Calculated properties

Formula, Case, Functional, Remark, Result
three-pulse Pt(CH3)2(cod) then O2 then NH3 thermal ALD route to Pt on Pt(111), "doses: 10 Pa for 2 s then 100 Pa for 10 s then 100 Pa for 10 s, with 5 s purges, cod: 1,5-cyclooctadiene", a mean-field microkinetic model on optB88-vdW//rev-vdW-DF2 (worse than guessing on published processes), "this model missed its lab check; the precursor already loosens a ligand as it lands; the model has no sink for the precursor's carbon, so any that stays limits growth; no growth of Pt, with solid C favoured; that may be false, as this functional puts deposition too far uphill", net number of Pt atoms deposited per unit area per cycle at 100 °C 0.00 atoms/nm²
"thermal ALD of PtSi on Si-terminated PtSi(011) (axes b < a < c) from Pt(CH3)2(cod), then SiH4, then H2", "doses: 10 Pa for 2 s then 100 Pa for 10 s then 100 Pa for 10 s, with 5 s purges, cod: 1,5-cyclooctadiene", a mean-field microkinetic model on optB88-vdW//rev-vdW-DF2 (worse than guessing on published processes), "this model missed its lab check; growth from the precursor alone may be false; the model has no sink for the precursor's carbon, so any that stays limits growth; saturation is unsure, as dense layers rebuild the surface; no growth of PtSi, with solid SiC favoured; that may be false, as this functional puts deposition too far uphill", net number of Pt atoms deposited per unit area per cycle at 300 °C 0.00 atoms/nm²; net number of Si atoms deposited per unit area per cycle at 300 °C 0.00 atoms/nm²